Formula	Space group	System	Theory	Remark	Result
HfO2	Pca21	Nb on Hf's site	DD-RSH-CAM	-	distance from the Nb atom to its nearest neighbour, O (charge -3) 2.14 Å; displacement of the Nb atom from the lattice site (charge -3) 0.52 Å; distance from the Nb atom to its nearest neighbour, O (charge -4) 2.12 Å; displacement of the Nb atom from the lattice site (charge -4) 0.61 Å; distance from the Nb atom to its nearest neighbour, O (charge -5) 2.11 Å; displacement of the Nb atom from the lattice site (charge -5) 0.65 Å
alpha-SnO	P4/nmm, #129	Nb_Sn defect	DD-RSH-CAM	-	distance from the Nb atom to its nearest neighbour, O (charge +2) 1.94 Å; displacement of the Nb atom from the lattice site (charge +2) 0.33 Å; distance from the Nb atom to its nearest neighbour, O (charge +1) 1.95 Å; displacement of the Nb atom from the lattice site (charge +1) 0.43 Å
Pb2ZrTiO6	R3m, #160	Nb_Ti defect	DFT-r2SCAN	this charge state isn't settled	distance from the Nb atom to its nearest neighbour, O (charge 0) 1.92 Å; displacement of the Nb atom from the lattice site (charge 0) 0.02 Å
zircon-type HfSiO4	-	Nb_Hf defect	DFT-r2SCAN	-	distance from the Nb atom to its nearest neighbour, O (charge 0) 2.13 Å; displacement of the Nb atom from the lattice site (charge 0) 0.00 Å; distance from the Nb atom to its nearest neighbour, O (charge -1) 2.13 Å; displacement of the Nb atom from the lattice site (charge -1) 0.17 Å
Si2ON2	Cmc21	Nb on Si's site	DFT-HSE06	-	distance from the Nb atom to its nearest neighbour, O (charge -2) 1.79 Å; displacement of the Nb atom from the lattice site (charge -2) 0.73 Å; distance from the Nb atom to its nearest neighbour, O (charge -3) 1.76 Å; displacement of the Nb atom from the lattice site (charge -3) 0.76 Å
alpha-Al2O3	R-3c	Nb on Al's site	DFT-HSE06	-	distance from the Nb atom to its nearest neighbour, O (charge +2) 1.88 Å; displacement of the Nb atom from the lattice site (charge +2) 0.06 Å; distance from the Nb atom to its nearest neighbour, O (charge +1) 1.90 Å; displacement of the Nb atom from the lattice site (charge +1) 0.08 Å; distance from the Nb atom to its nearest neighbour, O (charge 0) 2.03 Å; displacement of the Nb atom from the lattice site (charge 0) 0.08 Å
ceria (CeO2)	Fm-3m, #225	Nb_Ce defect	DFT-HSE06	this charge state isn't settled	distance from the Nb atom to its nearest neighbour, O (charge +2) 1.91 Å; displacement of the Nb atom from the lattice site (charge +2) 0.11 Å; distance from the Nb atom to its nearest neighbour, O (charge +1) 1.90 Å; displacement of the Nb atom from the lattice site (charge +1) 0.02 Å; distance from the Nb atom to its nearest neighbour, O (charge 0) 1.89 Å; displacement of the Nb atom from the lattice site (charge 0) 0.05 Å
α-TeO2	P41212	Nb on Te's site	DFT-HSE06	-	distance from the Nb atom to its nearest neighbour, O (charge +1) 1.76 Å; displacement of the Nb atom from the lattice site (charge +1) 0.24 Å; distance from the Nb atom to its nearest neighbour, O (charge -1) 1.79 Å; displacement of the Nb atom from the lattice site (charge -1) 0.13 Å